Simulation summary

With hybrid DFT (HSE06), we obtain for an O atom (bonded to 3 Ga at 1.82 to 1.95 Å; 5.1 Å into the β-Ga2O3 from the interface) in a stack of a-SiO₂ on (001)-oriented β-Ga₂O₃ (remark: one small model of the interface) a ground-state intrinsic atomic orbital (IAO) charge on the oxygen atom of -0.77 e.

Calculations on an O atom (bonded to 3 Hf at 2.02 to 2.28 Å; 5.2 Å from the defect's centre; 3.2 Å into the amorphous HfO2 from the SiO2/HfO2 interface nearest the channel's lower face) at interstitial H (charge +1; 5.2 Å into the amorphous HfO2 from the SiO2/HfO2 interface nearest the channel's lower face) in a stack of HfO2/SiO2 on Si(110) with hybrid DFT (HSE06) (remark: one small model of the interface; includes a wider rearrangement of the stack) yield a ground-state intrinsic atomic orbital (IAO) charge on the oxygen atom of -0.77 e.

Calculations on an added O atom (bonded to 1 H at 0.97 Å and 1 O at 1.44 Å with an angle of 102°; 2.9 Å into the amorphous SiO2 from the interface) at an O dangling bond (backed by one Si) with added OH (charge 0; 3.0 Å into the amorphous SiO2 from the interface) in a stack of SiO₂-on-silicon system with (001) substrate orientation with hybrid DFT (HSE06) (remark: one small model of the interface) yield a ground-state intrinsic atomic orbital (IAO) charge on the oxygen atom of -0.38 e.

Calculations on an O atom (bonded to 1 O at 1.47 Å and 2 Hf at 2.16 to 2.20 Å; bonded to the added O; 0.1 Å into the amorphous HfO2 from the interface) at interstitial O (charge 0; 0.4 Å into the amorphous In3GaZn2O8 from the interface) in a stack of non-crystalline HfO₂ layer over a non-crystalline In₃GaZn₂O₈ underlayer with hybrid DFT (HSE06) (remark: one small model of the interface) yield a ground-state intrinsic atomic orbital (IAO) charge on the oxygen atom of -0.46 e.